Computed values

1. Ir (fcc) sigma-3 (111)[1-10] symmetric tilt grain boundary containing Al, one solute atom per 0.77 nm²: RPBE (remark: the same calculation in r2SCAN missed its lab check) segregation energy from a substitutional site in bulk Ir (negative if bound) (most stable site) -0.14 eV